Crystal	Case	Theory	Remark	Segregation energy relative to a substitutional site in bulk Mo (negative = favorable segregation) [eV]
Au at the Σ13 symmetric tilt grain boundary of bcc Mo with boundary plane (510) and tilt axis [001]	Mo substitutional site, 3.0 Å off the boundary plane, 1 solute/0.76 nm²	DFT (r2SCAN)	this method missed its lab check	-0.27
Cr segregated to the coincidence interface between Mo(001) and TiN(001)	substituting for Mo 1.8 Å from the interface plane, one solute atom per 0.79 nm², matched at 8:9 surface cells, rotated by 45°, TiN strained by -0.7% and -0.7%	DFT (r2SCAN)	not checked against measurements; an idealized interface, with no sites tried inside the TiN	-0.91